Simulation summary

Q: What does r²SCAN give for a neutral Ba interstitial in cubic BaSnO3 [Pm-3m] (40-atom cell, from the pure elements) (remark: doubtful)?
A: The E<sub>f</sub> is 10.20 eV.